DD-PBE0 on HSE06 geometries run on rutile tin dioxide (#136), Ni_Sn, charge +1, spin 1/2, about C2v symmetry, nucleus: Sn with 6 O at 2.02 to 2.30 Å, 2.3 Å from the atom with the most spin, mean of 2 alike (remark: the isotropic part lacks core polarization) finished: a_iso(¹¹⁹Sn) = 71.8 MHz, anisotropic ¹¹⁹Sn hyperfine coupling constant b (A∥ = a + 2b) = 4.83 MHz